First-principles data

Calculations on the (AlN)_7(GaN)_3 stack between GaN and Zr (ε = +0.5%, In in channel layer 3) with LDA (remark: planes in order from the GaN) yield a sheet density of 30.9 10¹²/cm², a mean barrier height of 1.42 eV, a least buckling of a nitride plane of 0.54 Å, a depth of the electron gas of 5.37 Å and a subband splitting of 0.940 eV.
With DFT-PBEsol, we obtain for the NbC/AlN/GaN heterostructure at a strain of −2.4% with a nine-monolayer AlN barrier and In in channel plane 3 (remark: planes in order from the GaN) a sheet density of 12.1 10¹²/cm², a mean barrier height of 2.14 eV, a least buckling of a nitride plane of 0.60 Å, a depth of the electron gas of 5.80 Å and a subband splitting of 1.16 eV.
With DFT-PBEsol, we obtain for NbN/AlN (14 ML)/GaN at +0% strain with In in channel layer 2 (remark: planes in order from the GaN) a sheet density of 39.6 10¹²/cm², a mean barrier height of 1.57 eV, a least buckling of a nitride plane of 0.55 Å, a depth of the electron gas of 3.48 Å and a subband splitting of 0.880 eV.
With LDA, we obtain for TiN on nitride planes Al·Al·Al·Al·Al·Al·Al·Al·Al·Al·Al·Al·Al on GaN at −2.2% strain, In in channel plane 2 (remark: planes in order from the GaN) a sheet density of 28.5 10¹²/cm², a least buckling of a nitride plane of 0.58 Å, a depth of the electron gas of 3.44 Å and a subband splitting of 1.10 eV.